At the r²SCAN+rVV10 level, K2In2TeS3 (C2/c) shows a V/N of 30.3 Å^3/atom.